{"compound": "rhombohedral NaIn", "space_group": "R-3m", "method": "GGA-PBE", "DOS near EF (about ±0.2 eV) [states/eV per atom]": 0.462, "Fermi velocity averaged over the Fermi surface [10⁵ m/s]": 8.908}